At the rev-vdW-DF2 level, CrZn$_{3}$Tl$_{2}$Se$_{4}$ [P$\bar{4}$m2] (same cell size and shape as CrCo$_{3}$Tl$_{2}$Se$_{4}$) shows a mean density of states in a window of roughly ±0.2 eV centred on E$_{F}$ of 0.432 states/eV per atom, a spin polarisation of the electronic states near the Fermi level of -5.22 % and a maximum spin magnetic moment on a single atom of 3.194 μ_B.
According to r²SCAN, Rb$_{3}$V$_{2}$O$_{2}$F$_{7}$ [C2/c] has a maximum spin magnetic moment on a single atom of 1.050 μ_B.
According to PBEsol, a two-dimensional (2D) nanosheet of Ge$_{2}$SSe has a harmonic mean of the directional hole effective masses of 0.325 m₀.
At the HSE06@PBE level, CsAu$_{3}$O$_{2}$ [P$\bar{3}$m1] shows a calculated E$_{g}$ (direct) of 2.943 eV.
At the MACE-MPA-0 (machine-learned potential) level, HfTi$_{2}$Ta$_{2}$N$_{5}$ [R3m] shows a lowest ω$_{opt}$(Γ) (< 0 if imaginary) of 24.65 1/cm.
According to PBE, YIn$_{2}$Al$_{2}$N$_{5}$ [Cm] (uniaxially strained by +2% along [010], zero transverse strain) has a calculated E$_{g}$ of 1.2 eV.
At the PBE level, Li$_{2}$CdSiTe$_{4}$ [I$\bar{4}$] shows a cell volume per atom of 32 A^3/atom.
According to PBE+D3(BJ), Ag$_{2}$Se (silver selenide) [Fm$\bar{3}$m] (biaxially strained by +1.2% in the (001) plane) has an elastic strain energy of 0.104 meV/atom and an average of the two in-plane principal stresses (tension taken as positive) of 0.128 GPa.